DFT results

| Formula | Space group | Theory | Result |
|---|---|---|---|
| TbWC2 | Pnma | DFT-r2SCAN | C11 401 GPa; C12 140 GPa; C13 143 GPa; C22 311 GPa; C23 155 GPa; C33 383 GPa |
| La3IrAg | Pnma | DFT-r2SCAN | minimum lanthanum–iridium bond distance d_min 2.64 angstrom; minimum lanthanum–silver bond distance d_min 3.30 angstrom |
| PbTa₂V₂O₁₁ | R-3m, rhombohedral | DFT-r2SCAN | Pb 6s orbital occupancy per atom 1.9; occupied Pb 6s band center relative to the valence band maximum -5.24 eV; Pb 6p orbital occupancy per atom 0.7; occupied Pb 6p band center relative to the valence band maximum -3.10 eV; Ta 5d orbital occupancy per atom 2.3; occupied Ta 5d band center relative to the valence band maximum -3.80 eV |
| Sr₂Rh₄AuSb₃ | P-4m2, tetragonal | DFT-r2SCAN | calculated density 8.80 g/cm³ |